{"formula": "electron-induced dipolar dissociation of gaseous PBr2 into Br⁻ and PBr⁺", "xc": "PBE0-D3(BJ)//ωB97X-D3(BJ)", "remark": "not checked against measurements", "thermochemical threshold energy at 0 K [eV]": 8.55}